First-principles data

scalar-relativistic LDA run on isolated neutral As–Ir diatomic system, lowest electronic state found, relative to the separated-atom limit (remark: not checked against measurements; lacks spin-orbit coupling, which matters here) finished: interaction energy (1.6 Å apart) = 3.461 eV, interaction energy (1.8 Å apart) = -3.767 eV, interaction energy (2 Å apart) = -5.784 eV
scalar-relativistic MP2 run on isolated neutral Si–Ar diatomic system, lowest electronic state found, relative to the separated-atom limit (remark: not checked against measurements) finished: interaction energy (0.15 Å apart) = 9125.8 eV, interaction energy (0.2 Å apart) = 5266.4 eV, interaction energy (0.25 Å apart) = 3311.7 eV, interaction energy (0.3 Å apart) = 2248.4 eV, interaction energy (0.35 Å apart) = 1632.0 eV, interaction energy (0.4 Å apart) = 1193.4 eV
scalar-relativistic MP2 run on an isolated pair of neutral B and Cr atoms, lowest electronic state found, relative to the separate atoms (remark: not checked against measurements) finished: interaction energy (0.8 Å apart) = 52.64 eV, interaction energy (0.9 Å apart) = 29.55 eV, interaction energy (1 Å apart) = 16.73 eV, interaction energy (1.1 Å apart) = 9.548 eV, interaction energy (1.2 Å apart) = 5.507 eV, interaction energy (1.3 Å apart) = 3.518 eV
scalar-relativistic LDA run on isolated neutral Xe–Cs diatomic system, lowest electronic state found, relative to the separated-atom limit (remark: not checked against measurements) finished: interaction energy (2.4 Å apart) = 4.529 eV, interaction energy (2.6 Å apart) = 2.363 eV, interaction energy (2.8 Å apart) = 1.184 eV, interaction energy (3 Å apart) = 0.557 eV, interaction energy (3.25 Å apart) = 0.183 eV, interaction energy (3.5 Å apart) = 0.030 eV
scalar-relativistic ωB97M-V run on isolated neutral F–Ru diatomic system, lowest electronic state found, relative to the separated-atom limit (remark: not checked against measurements) finished: interaction energy (0.5 Å apart) = 790.9 eV, interaction energy (0.6 Å apart) = 425.8 eV, interaction energy (0.7 Å apart) = 233.3 eV, interaction energy (0.8 Å apart) = 132.9 eV, interaction energy (0.9 Å apart) = 78.51 eV, interaction energy (1 Å apart) = 46.80 eV
scalar-relativistic ωB97M-V run on isolated neutral Sc–Cs diatomic system, lowest electronic state found, relative to the separated-atom limit (remark: not checked against measurements) finished: interaction energy (2 Å apart) = 5.874 eV, interaction energy (2.2 Å apart) = 2.907 eV, interaction energy (2.4 Å apart) = 1.449 eV, interaction energy (2.6 Å apart) = 0.726 eV, interaction energy (2.8 Å apart) = 0.346 eV, interaction energy (3 Å apart) = 0.140 eV
scalar-relativistic LDA run on isolated neutral W–Ir diatomic system, lowest electronic state found, relative to the separated-atom limit (remark: not checked against measurements; lacks spin-orbit coupling, which matters here) finished: interaction energy (1.1 Å apart) = 167.5 eV, interaction energy (1.2 Å apart) = 99.02 eV, interaction energy (1.3 Å apart) = 56.83 eV, interaction energy (1.4 Å apart) = 30.69 eV, interaction energy (1.5 Å apart) = 14.60 eV, interaction energy (1.6 Å apart) = 4.779 eV
scalar-relativistic ωB97M-V run on isolated neutral O–Ga diatomic system, lowest electronic state found, relative to the separated-atom limit (remark: not checked against measurements) finished: interaction energy (0.9 Å apart) = 56.02 eV, interaction energy (1 Å apart) = 31.37 eV, interaction energy (1.1 Å apart) = 16.00 eV, interaction energy (1.2 Å apart) = 6.681 eV, interaction energy (1.3 Å apart) = 1.239 eV, interaction energy (1.4 Å apart) = -1.779 eV